DFT results

crystal, symmetry, case, experiment, functional, remark, result
stannite-type Cu2CdSiTe4, -, -, "density = 5.8811 g/cm³ (tetragonal, calculated from X-ray cell)", r²SCAN+rVV10, -, formation energy relative to the convex hull 8 meV atom⁻¹; cohesive energy per atom 3.26 eV/atom; crystal density 5.86 g/cm^3; SOC-corrected formation energy -0.196 eV/atom
hawleyite (CdS), -, Ti interstitial (Ti_i), -, r²SCAN with HSE06 band edges, further charges may be stable, "spectral width of the emission at T = 300 K (h⁺ capture, initial q = +2) 0.46 eV"
orthorhombic Ba2ZnBi2, Ibam, Al on the Zn site (Al_Zn), -, HSE06, -, ε(+/0) − E_v 0.53 eV; donor ionization energy (+/0) 0.02 eV
triclinic DyCuW2O8, P-1, -, -, r2SCAN, -, mean atomic volume 12.8 Å³/atom
triclinic BaAg2RuBr8, P-1, -, -, r²SCAN+rVV10, -, out-of-plane distance between a layer's outermost nuclei 3.52 Å; interlayer distance in the bulk crystal 5.80 Å; nearest atom-pair distance across the interlayer gap 3.61 Å
monoclinic HfO2, P21/c, S–Li complex (S_O–Li_i), -, HSE06, a level of S_O–Li_i may be missing, ε(3+/+) − E_v 1.86 eV; E_c − ε(3+/+) 3.83 eV
orthorhombic Li4Ce3Ge4, Immm, "(011) face, top layer LiCe, then Ge", -, r2SCAN, -, atom-projected moment m of the Ce atoms closest to the surface 0.95 Bohr magnetons
orthorhombic MoPt2, Immm, "(110) face, top layer MoPt2, then MoPt2", -, r2SCAN, -, directionally averaged tensile surface stress 3.6 N/m
scheelite-type CaMoO4, I41/a, -, -, r2SCAN, -, minimum molybdenum–oxygen bond distance d_min 1.78 Å; minimum calcium–oxygen bond distance d_min 2.44 Å
TiO2, P42/mnm, "Al migration by the interstitial mechanism, rutile, charge +3", -, HSE06, -, migration energy along [0 0 1] 0.31 eV
monoclinic ordered Hf0.5Zr0.5O2, Pc, "Ga–Mg complex (Ga_Hf–Mg_Hf), ordered alloy", -, HSE06, the host may rearrange around Ga_Hf–Mg_Hf(+2); shallow levels aren't counted, most positive stable charge state 2 e
orthorhombic LaOS, Cmce, O vacancy (V_O), -, DD-RSH-CAM, -, ε(2+/0) − E_v 0.67 eV; E_c − ε(2+/0) 2.35 eV